DFT results

Calculations on HfTa in P4/nmm with r2SCAN meta-GGA yield a theoretical density of 14.80 g/cm3, an E<sub>coh</sub> of 7.06 eV per atom and a DOS at the Fermi level of 1.452 per eV per atom. Calculations on Ga9Sb7Se9 in P3m1 with r²SCAN+D4 yield a theoretical density of 5.13 g/cm3, an energy above the lowest-energy combination of other phases of 54 meV atom⁻¹ and a DOS at the Fermi level of 0.00 per eV per atom. Calculations on Zn3P2S8 in P-4n2 with r2SCAN meta-GGA yield a theoretical density of 3.06 g/cm3, an energy above the lowest-energy combination of other phases of -4 meV atom⁻¹ and an E<sub>coh</sub> of 3.26 eV per atom. Calculations on Y<sub>8</sub>C<sub>3</sub>N<sub>12</sub> in P-31m, #162 with HSE06 hybrid DFT yield a theoretical density of 4.44 g/cm3 and an energy above the lowest-energy combination of other phases of 82 meV atom⁻¹. Calculations on Hf<sub>2</sub>CI<sub>2</sub> in P-3m1, #164 with r²SCAN+rVV10 yield a theoretical density of 9.30 g/cm3, an energy above the lowest-energy combination of other phases of 59 meV atom⁻¹, an E<sub>coh</sub> of 5.77 eV per atom and a DOS at the Fermi level of 0.13 per eV per atom. Calculations on InScO<sub>3</sub> in Ibca, #73 with r2SCAN meta-GGA yield a theoretical density of 5.51 g/cm3, an energy above the lowest-energy combination of other phases of 29 meV atom⁻¹ and an E<sub>coh</sub> of 5.81 eV per atom. With r2SCAN meta-GGA, we obtain for Gd6CmO12 in R-3 a theoretical density of 8.29 g/cm3, an energy above the lowest-energy combination of other phases of 3 meV atom⁻¹ and an E<sub>coh</sub> of 6.68 eV per atom. Calculations on InScI<sub>6</sub> in Pnnm, #58 with r2SCAN meta-GGA yield a theoretical density of 4.44 g/cm3, an energy above the lowest-energy combination of other phases of 40 meV atom⁻¹ and an E<sub>coh</sub> of 2.75 eV per atom. With r2SCAN meta-GGA, we obtain for Tc<sub>3</sub>WC<sub>2</sub> in P-6m2, #187 a theoretical density of 12.01 g/cm3, an energy above the lowest-energy combination of other phases of 47 meV atom⁻¹, an E<sub>coh</sub> of 7.05 eV per atom and a DOS at the Fermi level of 0.36 per eV per atom. With r2SCAN meta-GGA, we obtain for BeMn<sub>15</sub>MgCa<sub>7</sub>P<sub>16</sub> in P1, #1 a theoretical density of 3.57 g/cm3, an energy above the lowest-energy combination of other phases of 14 meV atom⁻¹ and an E<sub>coh</sub> of 4.00 eV per atom. Calculations on Fe5Si2B in I4/mcm with r2SCAN meta-GGA yield a theoretical density of 6.85 g/cm3, an energy above the lowest-energy combination of other phases of 45 meV atom⁻¹, an E<sub>coh</sub> of 5.08 eV per atom and a DOS at the Fermi level of 0.71 per eV per atom. Experimentally, TiSi2 (Cmcm) has a density of 3.85 g/cm³ (C49, X-ray). Calculations on C49 TiSi<sub>2</sub> with r2SCAN meta-GGA yield a theoretical density of 4.07 g/cm3, an energy above the lowest-energy combination of other phases of -14 meV atom⁻¹, an E<sub>coh</sub> of 5.21 eV per atom and a DOS at the Fermi level of 0.24 per eV per atom. With GGA-PBEsol, we obtain for ZnCdCuTe<sub>3</sub> in P-3m1, #164 a theoretical density of 6.23 g/cm3, an energy above the lowest-energy combination of other phases of 102 meV atom⁻¹ and a DOS at the Fermi level of 0.42 per eV per atom. Experimentally, BiAsO4 (monoclinic, P21/c) has a density of 7.14 g/cm³ (298 K). With r²SCAN+D4, we obtain for BiAsO<sub>4</sub> in P2<sub>1</sub>/m, #11 a theoretical density of 6.61 g/cm3. Calculations on In<sub>2</sub>PdCa in Cmcm, #63 with r2SCAN meta-GGA yield a theoretical density of 6.87 g/cm3, an energy above the lowest-energy combination of other phases of -42 meV atom⁻¹, an E<sub>coh</sub> of 3.46 eV per atom and a DOS at the Fermi level of 0.39 per eV per atom. Experimentally, BiBaO3 (orthorhombic) has a density of 7.88 g/cm³. With GGA-PBEsol, we obtain for BiBaO<sub>3</sub> in P-1, #2 a theoretical density of 7.80 g/cm3 and an energy above the lowest-energy combination of other phases of 48 meV atom⁻¹. With r2SCAN meta-GGA, we obtain for Hf2In in P63/mmc a theoretical density of 12.11 g/cm3, an E<sub>coh</sub> of 5.22 eV per atom and a DOS at the Fermi level of 1.017 per eV per atom. Calculations on Pd11Sb2As2 in Fd-3m with r2SCAN meta-GGA yield a theoretical density of 10.93 g/cm3, an energy above the lowest-energy combination of other phases of -20 meV atom⁻¹, an E<sub>coh</sub> of 4.16 eV per atom and a DOS at the Fermi level of 0.48 per eV per atom. With r²SCAN+rVV10, we obtain for WVBiO<sub>7</sub> in P-1, #2 a theoretical density of 7.29 g/cm3, an energy above the lowest-energy combination of other phases of 39 meV atom⁻¹ and an E<sub>coh</sub> of 5.78 eV per atom. Calculations on Sn<sub>9</sub>In<sub>2</sub>Cd<sub>11</sub>Li<sub>18</sub>S<sub>39</sub> in P1, #1 with r2SCAN meta-GGA yield a theoretical density of 3.55 g/cm3, an energy above the lowest-energy combination of other phases of 21 meV atom⁻¹ and an E<sub>coh</sub> of 3.38 eV per atom. With r2SCAN meta-GGA, we obtain for Au<sub>7</sub>NiCa<sub>4</sub> in P1, #1 a theoretical density of 10.21 g/cm3, an energy above the lowest-energy combination of other phases of 47 meV atom⁻¹, an E<sub>coh</sub> of 3.76 eV per atom and a DOS at the Fermi level of 0.32 per eV per atom. Calculations on Ca<sub>16</sub>Ba<sub>7</sub>GeBr<sub>48</sub> in P31m, #157 with r²SCAN0 yield a theoretical density of 3.51 g/cm3 and an energy above the lowest-energy combination of other phases of 34 meV atom⁻¹. Calculations on PbZrRu<sub>2</sub> in Fm-3m, #225 with r2SCAN meta-GGA yield a theoretical density of 12.03 g/cm3, an energy above the lowest-energy combination of other phases of 26 meV atom⁻¹ and an E<sub>coh</sub> of 5.61 eV per atom. With r2SCAN meta-GGA, we obtain for BeCo2O4 in Fd-3m a theoretical density of 5.62 g/cm3 and an E<sub>coh</sub> of 5.30 eV per atom. With r2SCAN meta-GGA, we obtain for LuPt in Pm-3m a theoretical density of 15.57 g/cm3, an energy above the lowest-energy combination of other phases of 46 meV atom⁻¹, an E<sub>coh</sub> of 6.34 eV per atom and a DOS at the Fermi level of 0.48 per eV per atom. With r2SCAN meta-GGA, we obtain for La<sub>3</sub>BC<sub>2</sub>O in Cmcm, #63 a theoretical density of 6.43 g/cm3, an E<sub>coh</sub> of 6.31 eV per atom and a DOS at the Fermi level of 0.382 per eV per atom. Experimentally, KMnO4 (Pnma) has a density of 2.7 g/cm³ (orthorhombic, 298 K) and a cohesive energy of 2203.8 kJ/mol, or 3.8068 eV per atom (298 K). Calculations on KMnO4 in Pnma, #62 with r²SCAN+rVV10 yield a theoretical density of 2.92 g/cm3 and an E<sub>coh</sub> of 4.22 eV per atom. With r²SCAN+U, we obtain for Cs<sub>3</sub>TiMo<sub>2</sub>S<sub>6</sub>O<sub>24</sub> in P-1, #2 a theoretical density of 3.53 g/cm3 and an energy above the lowest-energy combination of other phases of -6 meV atom⁻¹. Calculations on V16Mo16O87Te in R3m (no spin) with r²SCAN+rVV10 yield a theoretical density of 3.79 g/cm3 and an E<sub>coh</sub> of 5.69 eV per atom. Calculations on Co<sub>2</sub>LaGe<sub>2</sub> in I4/mmm, #139 with r2SCAN meta-GGA yield a theoretical density of 7.70 g/cm3, an energy above the lowest-energy combination of other phases of -12 meV atom⁻¹, an E<sub>coh</sub> of 4.77 eV per atom and a DOS at the Fermi level of 0.64 per eV per atom. Calculations on Ta<sub>3</sub>CsSe<sub>3</sub> in P6<sub>3</sub>/m, #176 with r2SCAN meta-GGA yield a theoretical density of 7.72 g/cm3, an energy above the lowest-energy combination of other phases of 189 meV atom⁻¹, an E<sub>coh</sub> of 5.32 eV per atom and a DOS at the Fermi level of 0.04 per eV per atom. With r2SCAN meta-GGA, we obtain for Sc<sub>4</sub>P<sub>3</sub> in I4/mmm, #139 a theoretical density of 3.14 g/cm3, an energy above the lowest-energy combination of other phases of 84 meV atom⁻¹, an E<sub>coh</sub> of 5.17 eV per atom and a DOS at the Fermi level of 0.37 per eV per atom.